Computed values

WAl$_{5}$ in R32, #155 | r2SCAN+SOC | D(E) averaged from about 0.2 eV below to about 0.2 eV above E$_{F}$: 0.250 states/eV per atom
RuRh in P-3m1, +3% uniaxial strain along [11-20] | optB88-vdW | D(E) averaged from about 0.2 eV below to about 0.2 eV above E$_{F}$: 1.213 states/eV per atom
WC-type ZrTe, uniaxial strain ∥ [11$\bar{2}$0]: +2.4%, transverse dimensions constant | HSE06 hybrid DFT | D(E) averaged from about 0.2 eV below to about 0.2 eV above E$_{F}$: 0.100 states/eV per atom
La4RhLi3 in Pmm2 | r2SCAN meta-GGA | D(E) averaged from about 0.2 eV below to about 0.2 eV above E$_{F}$: 1.018 states/eV per atom | shear modulus (VRH average): 7.13 GPa | E$_{Hill}$: 19.43 GPa | Poisson's ratio (Voigt–Reuss–Hill average): 0.363 | longitudinal wave speed c$_{L}$ in a polycrystal: 2.609 km s⁻¹ | aggregate shear-wave velocity V$_{S}$: 1.211 km s⁻¹
Cd4Pd2GaAl in P-6m2, +2.4% biaxial strain in the (0001) plane | DFT (PBEsol) | D(E) averaged from about 0.2 eV below to about 0.2 eV above E$_{F}$: 0.251 states/eV per atom | average of the two in-plane principal stresses (tension taken as positive): 4.792 GPa
NiMo in Pm$\bar{3}$m, #221 | r2SCAN+SOC | D(E) averaged from about 0.2 eV below to about 0.2 eV above E$_{F}$: 1.473 states/eV per atom
Fe$_{4}$Ga in I4/m, #87 | DFT (PBEsol) | D(E) averaged from about 0.2 eV below to about 0.2 eV above E$_{F}$: 0.808 states/eV per atom | spin polarisation of the electronic states near the Fermi level: -14.79 % | maximum local spin moment: 2.201 μ_B
In$_{2}$AlPN$_{4}$ in Pm, #6, at the lattice parameters of In$_{2}$AlBN$_{4}$ | r2SCAN meta-GGA | D(E) averaged from about 0.2 eV below to about 0.2 eV above E$_{F}$: 0.168 states/eV per atom
Na$_{4}$CuP$_{2}$ in R$\bar{3}$m, #166 | r2SCAN meta-GGA | D(E) averaged from about 0.2 eV below to about 0.2 eV above E$_{F}$: 0.516 states/eV per atom
In$_{5}$SbAs$_{4}$ in I4/mmm, #139, under an applied pressure of 2 GPa | DFT-LDA | D(E) averaged from about 0.2 eV below to about 0.2 eV above E$_{F}$: 0.547 states/eV per atom
CrRu$_{2}$Ir$_{6}$ in C2/m, #12, +0.8% biaxial strain parallel to (001) | DFT (PBEsol) | D(E) averaged from about 0.2 eV below to about 0.2 eV above E$_{F}$: 0.911 states/eV per atom | strain energy: 4.011 meV/atom | average of the two in-plane principal stresses (tension taken as positive): 5.703 GPa
CsCl-type RuAl, +0.8% biaxial strain parallel to (110) | HSE06 hybrid DFT | D(E) averaged from about 0.2 eV below to about 0.2 eV above E$_{F}$: 0.633 states/eV per atom | avg. Fermi velocity v$_{F}$: 6.680 10⁵ m/s | strain energy: 2.336 meV/atom | average of the two in-plane principal stresses (tension taken as positive): 3.433 GPa
Cu$_{2}$Al$_{3}$ in P$\bar{3}$m1, #164, (10$\bar{1}$0)-plane biaxial strain: +1.6%, cell clamped out of plane | MN15-L | D(E) averaged from about 0.2 eV below to about 0.2 eV above E$_{F}$: 0.231 states/eV per atom
V$_{4}$C$_{2}$SnPb in P$\bar{6}$m2, #187 | DFT-LDA (remark: doubtful: the average over energy may be far from the value at the Fermi level itself, and can even change the other way) | D(E) averaged from about 0.2 eV below to about 0.2 eV above E$_{F}$: 0.675 states/eV per atom
SmNi3B2 in P6/mmm | rMS-RPBEl | D(E) averaged from about 0.2 eV below to about 0.2 eV above E$_{F}$: 1.167 states/eV per atom | spin polarisation of the electronic states near the Fermi level: 60.58 % | maximum local spin moment: 5.388 μ_B
Ag4Au5Mn in P2/m | r2SCAN+rVV10 (remark: not the ground state) | D(E) averaged from about 0.2 eV below to about 0.2 eV above E$_{F}$: 0.277 states/eV per atom | spin polarisation of the electronic states near the Fermi level: -13.66 % | maximum local spin moment: 4.316 μ_B
FeNi$_{5}$ in Cmmm, #65, uniaxial strain ε = +3% along [001] | DFT (PBEsol) | D(E) averaged from about 0.2 eV below to about 0.2 eV above E$_{F}$: 0.969 states/eV per atom | spin polarisation of the electronic states near the Fermi level: -66.53 % | maximum local spin moment: 2.777 μ_B | strain energy: 5.375 meV/atom | σ (uniaxial, tension positive): 5.655 GPa
Ca$_{2}$CrO$_{4}$ in I4/mmm, #139, +4.5% shear, axes [110] and [001] | LAK | D(E) averaged from about 0.2 eV below to about 0.2 eV above E$_{F}$: 0.350 states/eV per atom | spin polarisation of the electronic states near the Fermi level: 100 % | maximum local spin moment: 2.011 μ_B
zinc-blende HfN | r2SCAN meta-GGA | D(E) averaged from about 0.2 eV below to about 0.2 eV above E$_{F}$: 0.298 states/eV per atom | shear modulus (VRH average): 92.68 GPa | E$_{Hill}$: 241.4 GPa | energy relative to the P63/mmc phase: 230.5 meV/atom | Poisson's ratio (Voigt–Reuss–Hill average): 0.302 | longitudinal wave speed c$_{L}$ in a polycrystal: 5.475 km s⁻¹ [expt.: HfN (cubic, Fm-3m): shear modulus 202 GPa, Poisson's ratio 0.25; HfN (rock salt, Fm-3m): Young's modulus 498 GPa (orientation average from single-crystal elastic constants)]
Zr4C2AsSe in P-6m2, on the lattice of Ti4C2AsSe | r2SCAN+rVV10 | D(E) averaged from about 0.2 eV below to about 0.2 eV above E$_{F}$: 0.320 states/eV per atom
CdAg3 in P63/mmc, on the lattice of PdAg3 | WC | D(E) averaged from about 0.2 eV below to about 0.2 eV above E$_{F}$: 0.246 states/eV per atom
Cu$_{3}$AsS$_{4}$ in P$\bar{4}$3m, #215 | TM | D(E) averaged from about 0.2 eV below to about 0.2 eV above E$_{F}$: 0.294 states/eV per atom
CdZn4Se5 in I4/mmm, on the lattice of PbZn4Se5 | DFT-LDA | D(E) averaged from about 0.2 eV below to about 0.2 eV above E$_{F}$: 0.382 states/eV per atom
BaO4 in C2/c | DFT (PBEsol) (remark: doubtful: the average over energy may be far from the value at the Fermi level itself, and can even change the other way) | D(E) averaged from about 0.2 eV below to about 0.2 eV above E$_{F}$: 1.202 states/eV per atom
FeNi$_{4}$Zn$_{2}$Sn in P4/mmm, #123 | DFT-LDA (remark: not the ground state) | D(E) averaged from about 0.2 eV below to about 0.2 eV above E$_{F}$: 0.740 states/eV per atom | spin polarisation of the electronic states near the Fermi level: -42.53 % | shear modulus (VRH average): 39.22 GPa | E$_{Hill}$: 110.0 GPa | elastic stiffness c11: 285.4 GPa | elastic stiffness c12: 91.27 GPa
Ag$_{4}$Al in R$\bar{3}$m, #166 | AM05 | D(E) averaged from about 0.2 eV below to about 0.2 eV above E$_{F}$: 0.283 states/eV per atom
Ca6In2O in Fm-3m | r2SCAN meta-GGA | D(E) averaged from about 0.2 eV below to about 0.2 eV above E$_{F}$: 1.006 states/eV per atom | elastic stiffness c11: 28.23 GPa | elastic stiffness c12: 41.84 GPa | elastic stiffness c44: 35.20 GPa
Ti$_{6}$Ge$_{2}$Ta in P$\bar{6}$2m, #189 | r2SCAN meta-GGA | D(E) averaged from about 0.2 eV below to about 0.2 eV above E$_{F}$: 0.758 states/eV per atom | shear modulus (VRH average): 57.62 GPa | E$_{Hill}$: 150.0 GPa | elastic stiffness c11: 214.1 GPa | elastic stiffness c12: 94.05 GPa | elastic stiffness c13: 101.6 GPa
V$_{4}$HfSiN$_{2}$ in P$\bar{6}$m2, #187 | r2SCAN meta-GGA | D(E) averaged from about 0.2 eV below to about 0.2 eV above E$_{F}$: 0.763 states/eV per atom
TaRuCoGa in F-43m, -2% biaxial strain in the (111) plane | DFT-LDA | D(E) averaged from about 0.2 eV below to about 0.2 eV above E$_{F}$: 0.753 states/eV per atom | avg. Fermi velocity v$_{F}$: 2.451 10⁵ m/s | spin polarisation of the electronic states near the Fermi level: 18.31 % | maximum local spin moment: 0.472 μ_B | spin-orbit-induced magnetic anisotropy energy (positive for an easy axis): -0.003 meV/atom | magneto-crystalline anisotropy energy (MAE) per volume (positive values favour an easy axis): -0.038 MJ/m³
CuAgSn$_{6}$ in R$\bar{3}$, #148 | DFT (PBEsol) | D(E) averaged from about 0.2 eV below to about 0.2 eV above E$_{F}$: 0.448 states/eV per atom | shear modulus (VRH average): 14.81 GPa | E$_{Hill}$: 41.18 GPa | elastic stiffness c11: 90.26 GPa | elastic stiffness c12: 59.83 GPa | elastic stiffness c13: 52.74 GPa
Zr$_{4}$C$_{2}$PO in R$\bar{3}$m, #166 | DFT-LDA | D(E) averaged from about 0.2 eV below to about 0.2 eV above E$_{F}$: 0.339 states/eV per atom